First-principles data

Task: estimate the DFT-r2SCAN result for MnP-type NiSi(010) with 7.9 F atoms/nm², randomly deposited and annealed (2-sample average, 114 Å² lateral cell).
Answer: average Ni-F bonding distance, added atoms to substrate atoms 2.13 Å and average Si-F bonding distance, added atoms to substrate atoms 1.60 Å